Simulation summary

Within HSE06, the N_{O}–Al_{Zn} center in InGaZnO4 (P2/m, #10) (with its cations ordered, in its lowest form at each charge) (remark: the supercell may bias an open shell's anisotropy; its two charges lie on unlike sites or axes; not checked against measurements) is found to have a Fermi level above EV at which the stable charge state changes between +1 and 0, for a hydrostatic volume change of -1.5% of 1.316 eV, a Fermi level above EV at which the stable charge state changes between +1 and 0, for a hydrostatic volume change of +1.5% of 1.442 eV, a CTL (+1/0) referenced to the valence band edge, -2% in-plane biaxial strain on (001) of 1.488 eV, a CTL (+1/0) referenced to the valence band edge, +2% in-plane biaxial strain on (001) of 1.322 eV, a thermodynamic transition level ε(+1/0) relative to the valence band maximum, uniaxial stress along [100] giving -1% strain of 1.383 eV and a thermodynamic transition level ε(+1/0) relative to the valence band maximum, uniaxial stress along [100] giving +1% strain of 1.372 eV.
Sc_{Si} in 4H-SiC (in its lowest form at each charge) was studied in HSE06 (remark: not checked against measurements), where its Fermi level above EV at which the stable charge state changes between 0 and -1, for a hydrostatic volume change of -1.5% equals 0.510 eV, its Fermi level above EV at which the stable charge state changes between 0 and -1, for a hydrostatic volume change of +1.5% equals 0.481 eV, its CTL (0/-1) referenced to the valence band edge, -2% in-plane biaxial strain on (001) equals 0.461 eV, its CTL (0/-1) referenced to the valence band edge, +2% in-plane biaxial strain on (001) equals 0.363 eV, its CTL (0/-1) from the valence band edge at -1% strain, [100] uniaxial loading, most favourable orientation equals 0.443 eV and its CTL (0/-1) from the valence band edge at +1% strain, [100] uniaxial loading, most favourable orientation equals 0.457 eV.
Within HSE06, Fe_{i} in alpha-quartz SiO2 (in its lowest form at each charge) (remark: the supercell may bias an open shell's anisotropy; not checked against measurements) is found to have a Fermi level above EV at which the stable charge state changes between +2 and +1, for a hydrostatic volume change of -1.5% of 3.685 eV, a Fermi level above EV at which the stable charge state changes between +2 and +1, for a hydrostatic volume change of +1.5% of 3.622 eV, a CTL (+2/+1) referenced to the valence band edge, -2% in-plane biaxial strain on (001) of 3.698 eV, a CTL (+2/+1) referenced to the valence band edge, +2% in-plane biaxial strain on (001) of 3.587 eV, a CTL (+2/+1) from the valence band edge at -1% strain, [100] uniaxial loading, most favourable orientation of 3.686 eV and a CTL (+2/+1) from the valence band edge at +1% strain, [100] uniaxial loading, most favourable orientation of 3.631 eV.
Co_{i} in Si (in its lowest form at each charge) was studied in HSE06 (remark: the spin is unsure; a charge isn't stable at this strain), where its Fermi level above EV at which the stable charge state changes between +1 and 0, for a hydrostatic volume change of -1.5% equals 1.115 eV, its CTL (+1/0) referenced to the valence band edge, -2% in-plane biaxial strain on (001) equals 1.023 eV, its CTL (+1/0) referenced to the valence band edge, +2% in-plane biaxial strain on (001) equals 0.908 eV, its thermodynamic transition level ε(+1/0) relative to the valence band maximum, uniaxial stress along [110] giving -1% strain equals 1.033 eV and its thermodynamic transition level ε(+1/0) relative to the valence band maximum, uniaxial stress along [110] giving +1% strain equals 1.058 eV.